Calculated properties

the first transition state in the aqueous cleavage of the Si-Cl bond of Si(SiH3)3-Cl (a cluster model of silicon after a halogen's etch) by HF2⁻ (2 further explicit waters, etchant at 1 mol/L, associative path; at this point: Si-F forms) was studied in ωB97M-V/SMD//B3LYP-D4, where its WBI(Si–Cl_leaving) equals 0.61, its IAO charge on the central Si atom equals 0.30 e, its leaving-chlorine IAO charge equals -0.52 e and its Wiberg bond order of the Si–F bond being formed equals 0.19.